Calculated properties

ωB97M(2)//PBE0-D3(BJ) predicts that gaseous NbF2 has an energy of the broken-symmetry doublet relative to the quartet of 64.6 kJ/mol.